Within r²SCAN, orthorhombic Cu₆HfSc₅ in #65 is found to have a calculated band gap with spin-orbit coupling of 0.00 eV.
U(BH4)4 in Cmcm was studied in HSE06, where its calculated least direct gap equals 3.07 eV.
monoclinic ordered Ta₂.₅Nb₂.₅Rh in #12 was studied in r²SCAN, where its states at the Fermi level equals 0.61 per eV per atom.
monoclinic VBaTlS₄ in #11 was studied in r²SCAN+rVV10 shifted to the HSE06 gap, where its refractive index at 589 nm (at 48° from c) equals 2.68, its refractive index at 589 nm (at 30° from a) equals 2.80 and its refractive index at 589 nm (along b) equals 2.82.